Calculated properties

Ti2Pt3Se10 (P-3m1), neutral selenium vacancy (site 1 of 5), cell size N_atoms = 45 by PBE+D3(BJ) => DOS within ~0.4 eV of EF 0.368 states/eV per atom
C54 TiGe2 (Fddd), (010) surface, 4.3 Å film by PBE => electron work function 4.74 eV
ordered W0.5Mo0.5N (P6_3/mmc), neutral nitrogen vacancy, 32-atom supercell, referenced to the pure elements by PET-OMat-S (machine-learned potential) => formation energy 1.39 eV
Ba4CdSnAs4 (Cm) by PBEsol => crystal density 5.595 g/cc, mean nearest-neighbor separation 2.905 angstrom, lattice parameter along the a axis 19.94 angstrom, lattice constant b 4.425 angstrom, conventional unit-cell parameter β 91.51 deg, mean nearest-neighbour (NN) distance of cadmium for a coordination number of 4 2.876 angstrom